DFT results

At the HISS level, O interstitial near the amorphous HfO2/amorphous Al2O3 interface (0.9 Å into the amorphous Al2O3 from interface 2, bonded to 2 O at charge +2, bonded to 2 Al + 2 Hf at charge -2) (remark: one site in one model; a metastable level in HSE06; includes a wider rearrangement of the stack; the defect moves or rebonds away from this site; not converged with the cell's size; the same calculation in HSE06 missed its lab check) shows an E_t − E_v (0/-1), a-HfO2 of 2.51 eV and an E_t − E_v (-1/-2), a-HfO2 of 1.80 eV.
According to r²SCAN, O interstitial near the amorphous HfO2/amorphous SiO2 interface (1.0 Å into the amorphous HfO2 from interface 2, bonded to 2 Hf + 1 O at charge +2, bonded to 2 Hf + 1 Si at charge -2) (remark: one site in one model; a metastable level in HSE06; the defect moves or rebonds away from this site; not converged with the cell's size; the same calculation in HSE06 missed its lab check) has an E_t − E_v (-1/-2), a-HfO2 of 1.20 eV.